Calculated properties

FeCo2Ni in P4/mmm | PBEsol | total magnetic moment per atom 1.65 μB per atom
Fe5Co2PtNi2 in P4/mmm, at 6 GPa | PBE | total magnetic moment per atom 1.88 μB per atom
BaTi2HfO6 in R32, at 6 GPa | r2SCAN | total magnetic moment per atom 0.19 μB per atom
LaCr4Si2 in Pnnm | PBE | total magnetic moment per atom 0.00 μB per atom
Cr2Cu9Sb3 in Pm | PBE | total magnetic moment per atom 0.00 μB per atom
grattarolaite (Fe3PO7) | PBEsol (remark: not the ground state) | total magnetic moment per atom 1.36 μB per atom
GdNiBi in F-43m | r2SCAN | total magnetic moment per atom 2.33 μB per atom
CaY2CrO6 in R-3, -2% biaxial strain in the (0001) plane | AM05 | total magnetic moment per atom 0.20 μB per atom